DFT results

rev-vdW-DF2 gives subsurface interstitial H under the Al-terminated Al3Ta(110) surface (1.4 H atoms/nm², most stable site up to 2.15 Å deep) a lowest of three vibrational eigenfrequencies with only the H atom free to move of 704 cm^-1, a H vibrational frequency (second highest of three modes, frozen lattice) of 725 cm^-1 and a H vibrational frequency (highest of three modes, frozen lattice) of 1608 cm^-1. rev-vdW-DF2 predicts that subsurface interstitial H under the Al-terminated γ-TiAl(110) surface (indices of the four-atom cell, 1.5 H atoms/nm², most stable site up to 2.15 Å deep) has a lowest of three vibrational eigenfrequencies with only the H atom free to move of 308 cm^-1, a H vibrational frequency (second highest of three modes, frozen lattice) of 1025 cm^-1 and a H vibrational frequency (highest of three modes, frozen lattice) of 1085 cm^-1. r²SCAN predicts that an added hydrogen atom in amorphous Ti35Si22N43 (one simulation box, in the deepest energy well, surrounded by Ti at 1.84, 1.84 and 1.93 Å) (remark: a learned potential made the glass) has a vibration frequency of the softest of the three hydrogen modes in a static host of 809 cm^-1, a second-highest of the three vibrational frequencies of H in the frozen host of 1274 cm^-1 and a H vibrational frequency (frozen host, highest of three modes) of 1536 cm^-1. rev-vdW-DF2 predicts that interstitial H in the subsurface of Si-terminated C54-TiSi2(111) (axes a < b < c, 1.5 H atoms/nm², most stable site up to 2.15 Å deep) (remark: the clean surface is partly reconstructed) has a lowest of three vibrational eigenfrequencies with only the H atom free to move of 557 cm^-1, a H vibrational frequency (second highest of three modes, frozen lattice) of 1061 cm^-1 and a H vibrational frequency (highest of three modes, frozen lattice) of 1492 cm^-1. rev-vdW-DF2 predicts that interstitial H in the subsurface of Al-terminated θ-CuAl2(001) (7 H adatoms per cell (9.6 nm⁻²), the most weakly bound one moved to its preferred site between 2.15 and 5 Å deep while the rest remain adsorbed) has a lowest of three vibrational eigenfrequencies with only the H atom free to move of 186 cm^-1, a H vibrational frequency (second highest of three modes, frozen lattice) of 475 cm^-1 and a H vibrational frequency (highest of three modes, frozen lattice) of 2011 cm^-1. rev-vdW-DF2 gives subsurface interstitial H under the Ru(0001) surface (the most weakly bound atom of an adsorbed layer of 15.7 H atoms/nm² (9 per cell), with the others left on the surface, most stable site 2.15 to 4.3 Å deep) a lowest of three vibrational eigenfrequencies with only the H atom free to move of 872 cm^-1, a H vibrational frequency (second highest of three modes, frozen lattice) of 945 cm^-1 and a H vibrational frequency (highest of three modes, frozen lattice) of 946 cm^-1. rev-vdW-DF2 predicts that Si-terminated CoSi2(111) with H at the transition state for inward diffusion (hydrogen coverage 2.0 nm⁻², connecting the most favorable sites on the surface and at most 2.58 Å beneath it) has a ν⊥(H) (lower of two modes perpendicular to the path, fixed host) of 1063 cm^-1 and a ν⊥(H) (higher of two modes perpendicular to the path, fixed host) of 1551 cm^-1. rev-vdW-DF2 gives the saddle-point configuration for an inward H hop at the (Al,Ir)-terminated IrAl(110) surface (most weakly bound H adatom at a coverage of 9.8 atoms/nm² (5 per cell), the rest remaining adsorbed, between its most stable surface site and its most stable subsurface site within 2.15 Å of the surface) (remark: the saddle leads to a state with another adatom moved) a ν⊥(H) (lower of two modes perpendicular to the path, fixed host) of 1162 cm^-1 and a ν⊥(H) (higher of two modes perpendicular to the path, fixed host) of 1173 cm^-1. r²SCAN predicts that an extra H atom in amorphous TiN (in one cell, at the most stable site, with nearby atoms Ti 1.91, Ti 1.93, Ti 2.02, Ti 2.02 Å away) (remark: a learned potential made the glass) has a vibration frequency of the softest of the three hydrogen modes in a static host of 1040 cm^-1, a second-highest of the three vibrational frequencies of H in the frozen host of 1224 cm^-1 and a H vibrational frequency (frozen host, highest of three modes) of 1326 cm^-1. rev-vdW-DF2 predicts that subsurface interstitial H under the stepped Ir(211) surface (1.4 H atoms/nm², most stable site up to 2.15 Å deep) has a lowest of three vibrational eigenfrequencies with only the H atom free to move of 658 cm^-1, a H vibrational frequency (second highest of three modes, frozen lattice) of 1155 cm^-1 and a H vibrational frequency (highest of three modes, frozen lattice) of 1210 cm^-1. rev-vdW-DF2 predicts that the transition state for diffusion of H into the Si-terminated PtSi(011) surface (axes b < a < c, 1.3 H atoms/nm², between its most stable site up to 2.37 Å deep and that 2.37 to 4.73 Å deep) has a ν⊥(H) (lower of two modes perpendicular to the path, fixed host) of 925 cm^-1 and a ν⊥(H) (higher of two modes perpendicular to the path, fixed host) of 1566 cm^-1. rev-vdW-DF2 predicts that Mo(110) with H at the transition state for inward diffusion (most weakly bound H adatom at a coverage of 14.3 atoms/nm² (8 per cell), the rest remaining adsorbed, between its most stable surface site and its most stable subsurface site within 2.15 Å of the surface) (remark: rough, as the saddle is mainly a motion of other atoms; the saddle leads to a state with another adatom moved) has a ν⊥(H) (lower of two modes perpendicular to the path, fixed host) of 1022 cm^-1 and a ν⊥(H) (higher of two modes perpendicular to the path, fixed host) of 1834 cm^-1.